First-principles data

N12 predicts that V<sub>N</sub><sup>0</sup> (site 2 of 7) in InGa<sub>3</sub>Al<sub>3</sub>N<sub>7</sub> (space group R3m, #160) (42-atom cell, from the pure elements) (remark: doubtful: it includes the strain energy of another functional's geometry) has a defect formation energy of 2.83 eV. DFT-LDA predicts that V<sub>Hf</sub><sup>0</sup> in Mg<sub>3</sub>HfPd<sub>4</sub> (space group P4/mmm, #123) (32-atom cell, from the pure elements) (remark: doubtful: it includes the strain energy of another functional's geometry) has a defect formation energy of 2.69 eV. DFT (PBEsol) gives V<sub>Sr</sub><sup>0</sup> (4-fold site) in Sr<sub>5</sub>BiAs<sub>2</sub> (space group I4/mcm, #140) (32-atom cell, from the pure elements) a defect formation energy of 1.52 eV. SevenNet-0 (machine-learned potential) gives V<sub>Ba</sub><sup>0</sup> in BaAlSiF (space group P4/nmm, #129) (32-atom cell, from the pure elements) a defect formation energy of 3.22 eV. DFT (PBEsol) gives V<sub>O</sub><sup>0</sup> in Ag<sub>2</sub>PO<sub>4</sub> (space group I4/mmm, #139) (28-atom cell, from the pure elements) a defect formation energy of 2.32 eV. r2SCAN+D3(BJ)-ATM predicts that V<sub>O</sub><sup>0</sup> (next to 1 Cu and 3 In) in CuIn<sub>4</sub>AlO<sub>8</sub> (space group F-43m, #216) (28-atom cell, from the pure elements) has a defect formation energy of 3.78 eV. PET-OMat-S (machine-learned potential) predicts that a neutral Ni-on-Ga antisite in Sc2NiGa (space group P4/mmm) (32-atom cell, from the pure elements) has a defect formation energy of 0.40 eV. HSE06 hybrid DFT predicts that V<sub>S</sub><sup>0</sup> (next to 1 Cd and 3 Zn) in Cd<sub>2</sub>ZnSSe<sub>2</sub> (space group P3m1, #156) (36-atom cell, from the pure elements) (remark: doubtful: it includes the strain energy of another functional's geometry) has a defect formation energy of 3.11 eV. r2SCAN+SOC predicts that V<sub>Ta</sub><sup>0</sup> (11-fold site) in TaRuB (space group Pmma, #51) (36-atom cell, from the pure elements) (remark: doubtful: it includes the strain energy of another functional's geometry) has a defect formation energy of 3.50 eV. r2SCAN meta-GGA gives V<sub>Ba</sub><sup>0</sup> (site 2 of 2) in Ba<sub>3</sub>CaIr<sub>2</sub>O<sub>9</sub> (space group P-3m1, #164) (30-atom cell, from the pure elements) (remark: doubtful) a defect formation energy of 7.34 eV. r2SCAN meta-GGA predicts that a neutral O interstitial in ceria (CeO2) (space group Fm-3m) (48-atom cell, O-rich) (remark: doubtful: it includes the strain energy of another functional's geometry) has a defect formation energy of 1.86 eV. SOGGA gives Mo<sub>Hf</sub><sup>0</sup> (site 3 of 3) in Hf<sub>3</sub>MoC<sub>2</sub>Si<sub>2</sub> (space group P3m1, #156) (32-atom cell, from the pure elements) (remark: doubtful: it includes the strain energy of another functional's geometry) a defect formation energy of 1.58 eV. DFT (PBEsol) gives O<sub>i</sub><sup>0</sup> in ordered Mg<sub>0.875</sub>Zn<sub>0.125</sub>O (space group Cm, #8) (32-atom cell, from the pure elements) a defect formation energy of 1.30 eV. r2SCAN meta-GGA gives V<sub>Ba</sub><sup>0</sup> in BaSrAgSb (space group F-43m, #216) (32-atom cell, from the pure elements) (remark: doubtful) a defect formation energy of 2.79 eV. r2SCAN meta-GGA predicts that a neutral O vacancy (next to 1 Cu and 2 Si) in CuGaSi2O6 (space group R3) (40-atom cell, from the pure elements) has a defect formation energy of 4.56 eV. SCAN predicts that O<sub>i</sub><sup>0</sup> in BaMoSbO<sub>6</sub> (space group P312, #149) (27-atom cell, from the pure elements) (remark: doubtful: it includes the strain energy of another functional's geometry) has a defect formation energy of -0.79 eV.